Calculated properties

When the band of the Si-O stretch of OH bonded to Si (mixed with the bend of OH bonded to Si; motion of the slab's own bonds; 5 modes per cell) at the reacting site before the step O-H* + BCl3 → O-BCl2* + HCl on alpha-cristobalite SiO₂ (101) surface carrying 4.9 × 10¹⁴ single silanols/cm² (1.6 nm² cell) is calculated with GGA-PBEsol, the mean length of the stretching bonds is 1.641 Å.